Relaxed structures from a DFT study of the reaction Y-O + HCl → Y-Cl + H-O of one molecule with one Y-O bond in amorphous Y2O3

They can include metastable forms, forms that only their symmetry keeps from distorting, and reference structures, such as a clean host or a free molecule. Many lattices were held, and may come from another functional. Learned potentials proposed many of the starting structures, and made any amorphous part.

A cell of the film with the gas or its products, at a minimum along the reaction's path (1 Cl, 1 H, 63 O and 42 Y atoms), relaxed in r2SCAN+rVV10:
107
Lattice="11.4605 0.2655 0.0945 0.2655 11.884 0.126 0.0944 0.126 11.3829" pbc="T T T"
O 10.096 7.948 0.182
O 10.345 11.264 0.357
Y 3.491 7.079 0.615
O 7.246 8.765 0.574
O 9.901 2.383 0.706
O 10.595 5.026 0.74
O 1.385 7.484 0.66
O 1.372 2.001 0.876
O 7.218 3.138 0.864
O 7.73 5.795 1.133
Y 2.812 0.381 1.222
Y 3.136 3.634 1.21
Y 0.227 9.454 1.179
Y 6.122 1.304 1.329
O 4.659 5.28 1.326
O 7.174 11.12 1.802
Y 10.994 1.023 2.007
Y 9.022 3.98 2.024
Y 0.262 6.108 1.963
Y 8.694 7.729 1.994
Y 5.529 9.462 1.99
O 1.473 10.935 2.032
O 4.135 1.947 2.179
O 3.733 8.212 2.529
O 1.724 4.434 2.85
O 10.933 8.368 2.753
Y 6.129 5.473 2.929
O 4.287 11.191 2.91
O 9.818 5.972 3.143
O 6.697 1.339 3.447
H 2.326 4.928 3.449
O 6.268 7.589 3.408
O 10.18 11.407 3.472
O 1.017 0.884 3.735
O 10.16 2.634 3.703
O 8.492 9.068 3.689
O 7.734 4.396 3.929
Y 7.99 11.261 3.879
Y 2.389 10.732 4.12
Y 4.54 1.252 4.28
O 4.499 5.339 4.361
Cl 1.466 6.758 4.44
Y 0.885 2.971 4.453
Y 4.02 7.471 4.488
Y 10.506 9.213 4.692
Y 10.609 0.674 5.133
Y 7.65 2.518 5.08
O 2.877 2.636 5.22
Y 9.424 5.335 5.165
O 6.449 10.482 5.318
Y 7.247 8.339 5.35
O 0.503 10.425 5.381
O 3.008 9.166 5.646
O 8.5 0.601 5.712
O 3.598 11.828 5.676
O 5.676 2.453 5.756
O 11.352 4.725 6.007
Y 4.312 4.079 6.162
O 5.319 8.004 6.225
O 8.883 9.671 6.316
O 0.323 1.696 6.379
O 8.395 6.726 6.514
O 11.201 8.066 6.486
O 8.796 3.713 6.609
Y 4.797 10.255 6.689
Y 2.369 1.241 7.017
Y 1.311 9.365 7.106
O 2.909 5.458 7.215
Y 0.822 5.981 7.239
O 5.52 5.261 7.568
Y 7.934 11.323 7.594
Y 10.735 3.363 7.808
Y 4.248 7.068 7.928
Y 9.484 8.333 7.92
Y 7.551 4.922 7.995
O 5.814 11.816 8.034
O 3.64 2.619 8.114
O 2.17 11.188 8.218
O 2.037 7.686 8.412
O 0.95 4.143 8.703
O 4.749 9.13 8.657
O 11.07 9.713 8.739
O 10.726 6.8 8.985
O 7.891 9.553 9.139
O 9.236 12.135 9.183
Y 5.268 1.626 9.346
O 6.86 3.27 9.33
Y 3.103 4.417 9.29
O 11.133 1.971 9.5
O 9.452 4.207 9.529
O 7.442 6.41 9.658
Y 11.425 11.686 9.694
Y 3.485 10.377 9.927
Y 0.574 7.92 10.021
O 4.585 6.425 10.069
Y 6.33 8.3 10.097
Y 8.651 2.22 10.303
Y 9.396 6.144 10.644
O 6.94 0.797 10.728
O 1.449 9.986 10.653
O 3.969 0.287 10.755
O 4.466 3.32 10.78
Y 0.259 3.354 10.822
Y 6.179 4.78 10.987
Y 8.349 10.807 11.122
O 2.036 4.892 11.193
O 4.629 9.088 11.426

A cell of the film after the reaction (1 Cl, 1 H, 63 O and 42 Y atoms), relaxed in r2SCAN+rVV10:
107
Lattice="11.4605 0.2655 0.0945 0.2655 11.884 0.126 0.0944 0.126 11.3829" pbc="T T T"
O 10.077 7.981 0.172
O 10.347 11.281 0.362
Y 3.49 7.083 0.624
O 7.236 8.763 0.584
O 9.911 2.396 0.704
O 10.605 5.041 0.738
O 1.379 7.48 0.664
O 1.375 2 0.867
O 7.222 3.137 0.862
O 7.733 5.794 1.127
Y 2.812 0.377 1.216
Y 3.139 3.63 1.194
Y 6.126 1.303 1.324
O 4.66 5.275 1.324
Y 11.677 9.723 1.277
O 7.175 11.119 1.802
Y 10.997 1.027 2
Y 9.026 3.984 2.02
Y 0.269 6.107 1.981
Y 8.694 7.729 1.996
Y 5.529 9.462 2.002
O 1.473 10.934 2.032
O 4.138 1.944 2.17
O 3.738 8.205 2.541
O 1.738 4.435 2.848
O 10.931 8.365 2.757
Y 6.128 5.468 2.926
O 4.28 11.193 2.91
O 9.817 5.97 3.145
O 6.693 1.336 3.445
H 2.349 4.92 3.446
O 6.274 7.579 3.41
O 10.182 11.405 3.467
O 1.019 0.886 3.733
O 10.162 2.635 3.701
O 8.495 9.066 3.689
O 7.734 4.39 3.925
Y 7.989 11.258 3.876
Y 2.389 10.73 4.119
Y 4.536 1.253 4.275
O 4.506 5.336 4.367
Cl 1.465 6.757 4.444
Y 0.884 2.973 4.45
Y 4.019 7.465 4.501
Y 10.503 9.212 4.695
Y 10.608 0.675 5.125
Y 7.649 2.513 5.076
O 2.875 2.638 5.22
Y 9.416 5.331 5.166
Y 7.244 8.333 5.346
O 6.426 10.461 5.275
O 0.502 10.425 5.381
O 8.499 0.593 5.707
O 5.674 2.457 5.749
O 3.011 9.166 5.652
O 3.598 11.829 5.679
O 11.347 4.726 6.004
Y 4.307 4.076 6.163
O 5.323 7.986 6.239
O 8.87 9.665 6.32
O 0.316 1.699 6.374
O 8.385 6.717 6.517
O 11.195 8.068 6.489
O 8.787 3.71 6.61
Y 4.804 10.255 6.685
Y 2.36 1.239 7.016
Y 1.307 9.366 7.108
O 2.905 5.474 7.195
Y 0.818 5.982 7.237
O 5.482 5.22 7.644
Y 7.95 11.324 7.606
Y 10.731 3.365 7.806
Y 4.242 7.073 7.942
Y 9.476 8.329 7.926
Y 7.542 4.917 7.999
O 5.833 11.823 8.013
O 3.637 2.608 8.11
O 2.153 11.192 8.224
O 2.039 7.692 8.419
O 0.958 4.141 8.689
O 4.747 9.141 8.658
O 11.065 9.714 8.738
O 10.728 6.802 8.987
O 7.893 9.556 9.149
O 9.246 12.138 9.183
Y 5.276 1.623 9.339
O 6.874 3.259 9.333
Y 3.117 4.414 9.271
O 11.135 1.976 9.498
O 9.453 4.214 9.529
O 7.448 6.419 9.649
Y 11.43 11.69 9.692
Y 3.478 10.377 9.93
Y 0.572 7.923 10.025
O 4.602 6.459 10.089
Y 6.322 8.303 10.106
Y 8.659 2.219 10.306
Y 9.395 6.151 10.644
O 3.964 0.294 10.743
O 6.945 0.789 10.725
O 1.442 9.985 10.659
O 4.476 3.323 10.767
Y 0.265 3.364 10.815
Y 6.182 4.784 10.982
Y 8.355 10.798 11.128
O 2.049 4.886 11.174
O 4.619 9.103 11.438

A cell of the film after the reaction (1 Cl, 1 H, 63 O and 42 Y atoms), relaxed in r2SCAN+rVV10:
107
Lattice="11.4605 0.2655 0.0945 0.2655 11.884 0.126 0.0944 0.126 11.3829" pbc="T T T"
O 10.353 11.208 0.365
O 10.2 7.896 0.456
O 7.239 8.742 0.511
O 1.423 1.888 0.629
O 10.51 4.942 0.646
Y 3.5 6.97 0.586
O 9.908 2.334 0.658
O 7.24 3.079 0.783
O 1.408 7.498 0.779
Y 2.866 0.337 1.108
O 7.712 5.726 1.065
Y 3.042 3.587 1.249
Y 0.266 9.452 1.239
Y 6.123 1.274 1.256
O 4.654 5.163 1.302
Y 0.345 5.838 1.79
O 7.173 11.081 1.76
O 1.458 11.063 1.914
Y 11.067 1.051 1.981
Y 9.004 3.902 1.951
Y 8.532 7.637 1.977
Y 5.502 9.431 1.964
O 4.138 1.886 2.129
O 1.34 4.077 2.521
O 3.933 7.951 2.519
Y 6.116 5.447 2.886
O 4.195 11.085 2.859
O 9.968 6.219 3.126
O 6.531 7.559 3.283
O 0.834 8.837 3.342
O 6.721 1.324 3.368
H 1.317 8.014 3.547
O 10.273 11.416 3.481
O 8.787 9.048 3.614
O 1.007 0.938 3.717
O 10.1 2.679 3.694
O 7.791 4.425 3.835
Y 8.043 11.26 3.789
Y 2.239 10.719 4.059
Y 4.533 1.191 4.229
Y 0.962 3.095 4.392
Cl 1.635 6.229 4.407
O 4.726 5.36 4.49
Y 4.006 7.399 4.538
Y 10.566 9.378 4.837
Y 7.653 2.527 5.001
O 6.42 10.373 5.039
Y 10.601 0.83 5.114
Y 9.465 5.343 5.083
O 2.925 2.604 5.161
Y 7.325 8.308 5.246
O 2.975 9.089 5.635
O 0.477 10.62 5.612
O 3.589 11.759 5.636
O 8.476 0.59 5.657
O 5.684 2.412 5.686
O 11.329 4.768 6.041
Y 4.328 4.021 6.169
O 5.402 7.971 6.183
O 8.856 9.662 6.323
O 0.343 1.767 6.375
O 8.791 3.705 6.541
O 8.458 6.717 6.469
O 11.301 8.1 6.472
Y 4.86 10.214 6.576
Y 2.35 1.196 6.951
O 2.921 5.459 7.214
Y 1.367 9.391 7.166
Y 0.844 5.992 7.257
O 5.501 5.19 7.633
Y 8.001 11.335 7.601
Y 10.722 3.396 7.769
Y 4.287 7.038 7.911
Y 9.502 8.324 7.92
O 5.881 11.788 7.904
Y 7.568 4.906 7.951
O 3.618 2.578 8.066
O 2.143 11.215 8.289
O 2.089 7.694 8.494
O 4.768 9.13 8.589
O 0.946 4.157 8.715
O 11.09 9.678 8.795
O 10.736 6.842 9.034
O 7.936 9.524 9.129
O 9.273 12.092 9.188
Y 5.269 1.581 9.27
O 6.859 3.219 9.266
Y 3.111 4.386 9.281
O 11.051 1.977 9.454
O 9.4 4.239 9.471
O 7.451 6.426 9.59
Y 11.454 11.678 9.722
Y 3.488 10.307 9.904
O 4.62 6.399 10.052
Y 0.619 7.904 10.081
Y 6.325 8.289 10.055
Y 8.654 2.202 10.246
Y 9.366 6.142 10.617
O 6.955 0.76 10.665
O 4.44 3.262 10.735
O 1.454 9.953 10.718
Y 0.251 3.302 10.77
O 4.337 12.074 10.8
Y 6.149 4.715 10.926
Y 8.372 10.783 11.101
O 2.043 5.005 11.202
O 4.599 9.029 11.408

A cell of the film with the gas or its products, at a minimum along the reaction's path (1 Cl, 1 H, 63 O and 42 Y atoms), relaxed in r2SCAN+rVV10:
107
Lattice="11.4473 -0.6291 -0.2426 -0.6372 11.466 -0.0217 -0.2428 -0.0227 11.6724" pbc="T T T"
O 10.198 6.336 -0.1
Y 4.404 5.02 0.368
Cl 9.798 0.16 0.489
Y 10.821 2.766 0.519
O 2.404 3.976 0.548
Y 1.267 6.036 0.477
O 5.016 9.717 0.47
O 3.585 0.299 0.61
Y 6.888 2.556 0.739
O 7.805 8.877 0.73
Y 0.921 10.677 0.95
Y 8.551 5.353 1.104
O 10.596 8.793 1.247
O 3.144 6.58 1.533
O 7.043 0.58 1.586
O 4.941 3.168 1.628
Y 6.036 7.936 1.619
O 6.405 5.79 1.745
Y 2.925 2.145 1.863
O -0.225 5.307 1.972
Y 4.585 10.973 2.297
O 10.104 2.271 2.541
O 7.859 3.602 2.534
Y 9.059 9.671 2.536
O 1.166 0.556 2.571
O 1.758 9.198 2.62
Y -0.155 7.876 2.874
O 9.336 6.244 2.975
O 4.801 8.922 3.127
O 1.975 3.089 3.44
Y 5.818 4.365 3.382
O 3.779 0.609 3.569
Y 3.134 7.503 3.56
O 7.519 8.546 3.596
Y 8.066 1.417 3.692
Y 10.114 4.171 3.701
O 9.686 -0.154 3.969
Y 0.146 1.954 3.982
O 10.766 8.887 4.014
O 6.472 -0.068 4.161
Y 1.44 10.773 4.247
O 4.066 5.549 4.285
O 1.051 6.789 4.472
O 6.237 2.651 4.721
Y 8.272 6.89 4.868
Y 2.363 4.333 5.112
O 6.723 5.396 5.061
Y 6.042 9.438 5.084
O 0.234 3.871 5.321
O 9.058 2.468 5.413
O 0.769 0.626 5.542
Y 4.93 1.002 5.473
O 9.582 5.194 5.623
O 4.094 8.207 5.579
Y 9.859 10.158 5.746
Y 5.025 6.331 6.25
O 2.494 10.978 6.194
O 3.294 2.49 6.304
Y 7.453 3.729 6.272
O 9.625 7.988 6.272
Y -0.119 7.201 6.358
O 6.779 7.706 6.495
O 5.12 10.753 6.672
O 7.911 10.298 6.76
Y 10.595 3.186 6.966
O 3.226 5.169 7.002
Y 1.905 0.972 7.36
O 1.546 8.166 7.445
Y 3.532 9.397 7.351
O 6.275 2.058 7.666
O 5.997 4.794 7.794
Y 4.249 3.453 8.038
O 0.154 5.676 7.98
Y 8.262 8.356 7.977
O -0.397 10.984 8.014
Y 7.211 -0.079 8.132
O 8.84 3.986 8.159
O 0.362 2.35 8.408
Y 2.233 6.305 8.591
O 4.228 7.485 8.581
O 10.186 7.518 8.916
Y 0.566 9.272 9.118
O 8.898 1.317 9.195
O 3.181 1.829 9.175
Y 7.337 3.071 9.419
O 2.556 10.218 9.355
Y 10.783 0.005 9.497
Y 9.941 5.442 9.477
Y 5.855 6.151 9.547
O 5.22 10.23 9.497
O 8.174 9.978 9.627
O 7.837 6.832 9.704
O 3.309 4.739 9.783
H 8.652 1.14 10.123
Y 1.583 3.212 10.162
Y 4.315 0.377 10.308
O 6.46 1.23 10.54
O 1.679 7.559 10.463
Y 3.732 8.571 10.563
O 0.002 4.703 10.694
O 5.97 4.205 10.757
O -0.39 10.361 10.762
Y 9.296 8.345 11.001
O 0.49 1.793 11.342
O 4.988 7.004 11.323
Y 6.586 10.576 11.29
O 8.587 3.46 11.427

A cell of the film after the reaction (1 Cl, 1 H, 63 O and 42 Y atoms), relaxed in r2SCAN+rVV10:
107
Lattice="11.4473 -0.6291 -0.2426 -0.6372 11.466 -0.0217 -0.2428 -0.0227 11.6724" pbc="T T T"
O 10.152 6.32 -0.128
Y 4.401 5.029 0.392
Cl 9.837 0.121 0.526
Y 10.789 2.761 0.501
O 2.404 3.976 0.54
Y 1.268 6.028 0.48
O 5.047 9.736 0.467
O 3.58 0.287 0.609
O 7.819 8.886 0.721
Y 6.882 2.565 0.781
Y 0.937 10.636 0.963
Y 8.545 5.364 1.105
O 10.613 8.744 1.252
O 3.13 6.571 1.548
O 7.067 0.591 1.604
Y 6.055 7.952 1.616
O 4.939 3.173 1.654
Y 2.929 2.135 1.849
O 6.401 5.798 1.765
O -0.236 5.319 1.971
Y 4.599 10.974 2.3
O 10.101 2.264 2.526
Y 9.079 9.648 2.536
O 1.178 0.54 2.56
O 7.868 3.613 2.556
O 1.77 9.19 2.634
Y -0.133 7.852 2.899
O 9.337 6.244 2.986
O 4.816 8.927 3.124
O 2.014 3.068 3.444
Y 5.83 4.367 3.405
O 3.784 0.592 3.571
Y 3.156 7.513 3.567
O 7.532 8.534 3.599
Y 8.078 1.396 3.691
Y 10.069 4.16 3.688
O 9.696 -0.164 3.961
Y 0.16 1.954 3.954
O 10.792 8.873 4.035
O 6.476 -0.069 4.165
O 4.092 5.558 4.292
Y 1.442 10.77 4.256
O 1.094 6.796 4.491
O 6.24 2.639 4.738
Y 8.275 6.877 4.884
Y 2.377 4.353 5.088
O 6.744 5.365 5.099
Y 6.06 9.441 5.093
O 0.249 3.889 5.245
O 9.073 2.489 5.385
O 0.762 0.639 5.535
Y 4.917 0.999 5.474
O 9.617 5.195 5.647
O 4.109 8.21 5.586
Y 9.855 10.165 5.747
O 2.482 10.988 6.209
O 3.28 2.499 6.299
Y 7.441 3.677 6.306
Y 5.037 6.331 6.262
O 9.625 7.992 6.274
Y -0.1 7.238 6.353
O 6.787 7.694 6.494
O 7.885 10.273 6.721
O 5.117 10.756 6.666
Y 10.653 3.245 6.879
O 3.224 5.179 6.998
Y 1.879 0.988 7.361
Y 3.535 9.407 7.353
O 1.553 8.185 7.453
O 6.239 2.048 7.681
O 6.006 4.777 7.82
Y 4.229 3.455 8.031
O 0.168 5.702 7.973
Y 8.263 8.356 7.975
O -0.416 11 8.025
Y 7.224 -0.083 8.116
O 8.887 3.83 8.21
O 0.333 2.391 8.388
Y 2.243 6.324 8.596
O 4.242 7.492 8.583
H 9.273 2.13 8.688
O 10.192 7.516 8.92
O 8.901 1.294 9.039
Y 0.564 9.29 9.125
O 3.155 1.839 9.172
O 2.562 10.215 9.356
Y 10.734 0.009 9.529
Y 7.272 3.019 9.488
Y 9.927 5.434 9.467
O 5.231 10.255 9.499
Y 5.845 6.145 9.56
O 8.178 9.997 9.612
O 7.83 6.827 9.664
O 3.311 4.751 9.782
Y 1.564 3.229 10.148
Y 4.3 0.386 10.303
O 1.694 7.572 10.477
O 6.394 1.255 10.582
Y 3.751 8.591 10.565
O -0.014 4.715 10.693
O 5.961 4.218 10.793
O -0.391 10.361 10.777
Y 9.299 8.342 10.998
O 0.454 1.829 11.322
O 4.986 7.011 11.336
Y 6.614 10.633 11.285
O 8.561 3.463 11.438

A cell of the film after the gas was taken out (63 O and 42 Y atoms), relaxed in r2SCAN+rVV10:
105
Lattice="11.4473 -0.6291 -0.2426 -0.6372 11.466 -0.0217 -0.2428 -0.0227 11.6724" pbc="T T T"
O 9.35 6.177 -0.211
Y 2.086 6.285 0.044
O 9.175 3.212 0.081
O 3.504 0.374 0.34
O 6.765 1.008 0.252
O 5.048 9.771 0.26
O 9.535 -0.076 0.509
O 2.607 3.965 0.491
Y 4.733 4.688 0.668
O 7.828 8.925 0.855
Y 0.147 3.969 1.029
Y 1.004 10.516 1.017
Y 8.24 4.992 1.121
O 3.849 6.737 1.268
Y 5.94 7.876 1.295
O 10.652 8.6 1.305
Y 8.598 1.631 1.556
O 0.678 6.024 1.612
Y 2.812 2.101 1.724
Y 4.555 11.163 1.82
O 6.328 5.668 1.979
O 4.71 3.046 2.13
Y 9.204 10.003 2.26
O 10.321 2.833 2.433
O 0.655 0.219 2.597
O 1.732 8.985 2.581
Y -0.166 7.569 2.838
O 4.949 8.995 2.899
O 1.582 3.227 3.048
O 9.276 5.921 2.985
O 3.398 0.303 3.144
O 7.739 3.12 3.135
O 9.342 0.481 3.429
Y 3.251 7.524 3.351
O 6.211 0.178 3.712
Y 5.794 4.16 3.723
Y 0.006 1.98 3.887
O 8.02 9.129 3.974
Y 9.607 4.026 4.129
O 3.999 5.532 4.245
Y 1.082 10.507 4.211
O 1.068 6.563 4.544
O -0.562 9.086 4.556
Y 7.73 1.335 4.758
Y 8.259 7.092 4.76
Y 5.959 9.607 4.823
Y 2.066 4.508 4.9
Y 4.384 0.881 5.013
O 6.755 5.529 5.133
O 3.967 8.318 5.315
O 0.402 0.515 5.449
O 0.003 3.706 5.381
O 5.79 2.6 5.521
O 9.441 5.429 5.849
Y 9.561 10.088 5.755
O 2.882 2.352 5.907
O 8.797 2.806 5.903
O 2.213 10.977 6.004
O 8.294 -0.353 6.163
Y 4.897 6.465 6.177
Y -0.171 7.347 6.272
O 6.659 8.005 6.288
O 4.898 10.963 6.345
O 9.47 8.049 6.443
Y 7.644 4.454 6.914
O 3.011 5.051 6.879
Y 3.37 9.488 7.094
Y 10.621 3.16 7.179
Y 1.604 0.937 7.306
Y 4.306 3.14 7.395
O 1.448 8.257 7.409
O 5.605 4.814 7.585
Y 7.033 0.125 7.921
O 0.108 5.718 7.923
Y 8.107 8.045 8.071
O -0.656 11.038 8.052
O 4.197 7.519 8.231
Y 2.209 6.35 8.429
O 0.225 2.311 8.61
O 8.897 3.582 8.617
O 7.735 6.039 8.632
O 5.859 1.868 8.709
O 3.047 1.999 8.895
O 2.515 10.471 9.024
Y 0.474 9.4 9.113
O 10.149 7.469 9.171
O 5.23 10.445 9.308
O 8.441 0.73 9.529
Y 5.659 5.807 9.513
Y 9.9 5.351 9.57
O 8.207 9.545 9.631
Y 10.574 0.127 9.886
Y 4.337 0.584 10.025
Y 7.508 2.617 10.137
Y 1.653 3.266 10.107
O 3.38 5.214 10.056
Y 3.994 8.742 10.178
O 1.885 7.921 10.3
O 0.299 4.98 10.622
O 5.627 7.455 10.815
O -0.384 10.434 10.876
O 6.293 4.333 11.061
Y 9.311 8.288 11.133
Y 6.834 10.54 11.063
O 0.518 2.041 11.527

A cell of the film after the gas was taken out (63 O and 42 Y atoms), relaxed in r2SCAN+rVV10:
105
Lattice="11.4473 -0.6291 -0.2426 -0.6372 11.466 -0.0217 -0.2428 -0.0227 11.6724" pbc="T T T"
O 8.765 3.542 -0.197
O 10.33 6.338 -0.081
Y 4.291 4.998 0.346
O 5.137 9.831 0.344
Y 10.698 2.721 0.493
Y 1.146 6.016 0.458
O 3.556 0.301 0.615
O 2.324 3.821 0.555
O 7.916 9.173 0.725
Y 6.837 2.666 0.8
Y 0.954 10.631 0.947
Y 8.648 5.384 1.145
O 10.617 8.803 1.277
O 7.307 0.642 1.546
O 3.018 6.455 1.543
Y 6.172 8.037 1.504
O 4.919 3.248 1.702
O 6.521 5.881 1.765
Y 2.967 2.123 1.932
O -0.32 5.216 1.976
Y 4.691 11.007 2.198
O 1.157 0.548 2.537
O 10.061 2.118 2.477
O 7.925 3.667 2.604
O 1.787 9.18 2.608
Y 9.108 9.7 2.58
Y -0.101 7.88 2.911
O 9.402 6.261 3.023
O 4.843 8.923 2.989
Y 5.858 4.454 3.406
O 3.829 0.554 3.516
O 2.056 3.028 3.54
Y 3.174 7.485 3.501
O 7.563 8.541 3.552
Y 8.096 1.409 3.68
Y 10.038 4.124 3.72
O 9.71 -0.158 4.02
Y 0.172 1.963 3.976
O 6.498 -0.07 4.076
Y 1.472 10.764 4.233
O 4.09 5.567 4.306
O -0.608 9.509 4.284
O 1.119 6.783 4.48
O 6.228 2.667 4.705
Y 8.283 6.889 4.879
Y 6.006 9.411 4.977
Y 2.363 4.384 5.129
O 6.736 5.409 5.126
O 0.225 3.877 5.281
Y 4.913 1.021 5.421
O 9.045 2.497 5.403
O 0.805 0.631 5.51
O 4.094 8.23 5.505
O 9.603 5.194 5.641
Y 9.926 10.143 5.769
O 2.501 10.999 6.18
O 3.322 2.499 6.342
Y 7.405 3.703 6.331
Y 5.023 6.358 6.291
O 9.631 7.974 6.268
Y -0.096 7.209 6.355
O 6.779 7.774 6.456
O 5.131 10.739 6.547
Y 10.589 3.216 6.935
O 8.053 10.33 6.855
O 3.215 5.179 7.031
Y 3.536 9.41 7.301
Y 1.895 0.988 7.355
O 1.56 8.171 7.446
O 6.28 2.063 7.684
O 5.949 4.84 7.781
Y 7.218 -0.046 7.999
O 0.149 5.686 7.984
Y 8.276 8.34 7.985
O -0.361 10.967 7.989
Y 4.234 3.462 8.101
O 8.831 3.883 8.205
O 0.267 2.33 8.375
Y 2.223 6.311 8.622
O 4.277 7.482 8.564
O 10.206 7.497 8.901
Y 0.579 9.287 9.133
O 3.085 1.824 9.19
O 2.595 10.179 9.308
Y 10.586 -0.011 9.398
O 5.291 10.355 9.417
Y 7.415 2.861 9.534
Y 9.909 5.428 9.463
O 8.574 0.988 9.571
Y 5.903 6.088 9.601
O 8.272 9.828 9.685
O 3.183 4.698 9.825
O 7.886 6.771 9.786
Y 1.466 3.12 10.198
Y 4.27 0.383 10.306
O 1.722 7.586 10.482
Y 3.808 8.606 10.502
O 6.143 1.358 10.749
O 5.906 4.183 10.747
O -0.055 4.673 10.679
O -0.404 10.395 10.767
Y 9.343 8.346 11.016
Y 6.726 10.844 11.133
O 0.085 1.754 11.298
O 4.961 6.997 11.346

A cell of the film with the gas or its products, at a minimum along the reaction's path (1 Cl, 1 H, 63 O and 42 Y atoms), relaxed in r2SCAN+rVV10:
107
Lattice="11.4549 0.092 0.0889 0.0923 11.5717 -0.1249 0.0897 -0.1228 11.455" pbc="T T T"
O 7.161 5.845 0.238
O 0.959 0.799 0.273
O 4.362 1.501 0.256
Y 2.902 5.775 0.405
Y 11.205 8.144 0.361
O 9.627 0.7 0.631
O 7.436 3.04 0.618
O 9.695 6.486 0.654
O 10.287 3.642 1.06
O 3.913 10.167 1.056
O 7.24 8.493 1.321
O 7.136 0.421 1.459
O 1.169 6.856 1.489
O 4.05 7.404 1.5
Y 8.697 10.359 1.539
Y 5.366 3.502 1.551
Y 5.064 0.233 2.025
H 6.695 8.524 2.146
Y 8.775 2.204 2.157
O 3.6 4.73 2.217
Y 2.466 8.822 2.245
Y 0.283 0.191 2.32
Y 11.095 5.378 2.274
Y 7.801 6.476 2.271
O 10.729 9.615 2.28
O 4.329 2.119 3.063
O 0.86 2.213 3.139
O 6.417 4.886 3.065
O 1.833 10.624 3.255
Y 4.568 6.387 3.409
O 9.75 6.726 3.416
O 9.863 0.754 3.571
Y 2.54 3.558 3.74
O 6.392 7.583 3.687
O 8.065 9.955 3.749
O 7.216 1.906 3.806
O 5.023 10.891 3.848
O 9.482 3.838 3.857
O 0.766 5.179 4.114
O 3.117 8.093 4.192
Y 9.967 8.848 4.349
Y 7.332 3.822 4.754
Y 6.135 9.387 4.817
Y 10.933 2.324 4.871
Y 8.163 0.316 4.967
O 3.536 5.307 4.956
Y 4.681 1.266 5.07
Y 10.252 5.567 5.355
Y 2.002 10.199 5.4
Y 1.88 6.716 5.526
O 0.394 8.589 5.461
O 2.979 2.678 5.67
O 0.476 0.465 5.923
O 5.77 2.98 6.004
O 9.225 7.466 5.955
O 6.472 11.551 6.202
O 9.26 10.311 6.32
O 3.266 0.169 6.399
O 8.445 4.804 6.437
O 8.922 1.794 6.559
O 11.345 3.459 6.654
Y 4.062 4.294 6.882
O 11.525 6.266 7.028
O 6.125 8.772 7.005
O 3.042 9.097 7.18
Y 1.787 1.74 7.323
Y 7.641 6.777 7.324
Y 10.404 0.222 7.537
O 5.672 5.778 7.488
O 2.795 6.219 7.475
Y 10.637 8.246 7.57
Y 6.777 2.029 7.707
Y 7.662 10.247 7.932
Y 4.428 10.934 7.925
Y 9.614 3.649 7.971
Y 4.497 7.526 8.058
O 2.466 3.56 8.317
O 0.191 9.982 8.331
O 8.658 8.369 8.53
O 5.24 3.296 8.655
Y 1.096 5.292 8.72
O 6.153 0.422 8.957
O 2.988 0.789 9.126
O 11.416 1.437 9.095
O 9.052 11.531 9.128
O 8.368 5.676 9.165
Y 1.909 8.725 9.171
O 8.013 2.893 9.378
O 0.291 7.286 9.529
O 10.791 4.241 9.686
Y 6.212 5.024 9.695
O 6.101 7.305 9.69
O 3.924 9.689 9.677
Y 3.685 2.766 10.039
O 3.295 7.096 10.137
Y 10.944 11.061 10.399
Y 8.216 7.577 10.555
Cl 6.85 10.008 10.578
Y 7.583 1.043 10.736
Y 0.278 2.578 10.882
O 1.88 3.997 10.944
Y 3.012 11.309 10.986
Y 8.962 4.447 11.059
O 1.301 9.591 11.128
O 4.725 4.375 11.163
Y 4.869 8.356 11.227
O 9.669 9.288 11.161
